First-principles data

MgP₂O₆ (C2/c, No. 15)
functional: r²SCAN
calculated least direct gap: 6.70 eV

β-CaB₄O₇, vacant O site (VO), site 2a at 0 0.78 0.6, in the growth that favours it most
functional: r²SCAN with HSE06 band edges
formation energy with Fermi level at valence band top (charge -4): 32.24 eV